Computed values

Within r2SCAN, Sc migration by the vacancy mechanism in RuTi (Pm-3m) (on Ti's site, paired with a vacancy of Ti) is found to have a Q_Bader(Sc), lowest-energy state of 1.49 e, a magnetic moment of Sc in the lowest-energy state of 0 Bohr magnetons, a ground-state relaxation volume of -2.3 Å^3, a nearest scandium-ruthenium separation in the lowest-energy state of 2.66 Å and a nearest scandium-titanium separation in the lowest-energy state of 3.07 Å.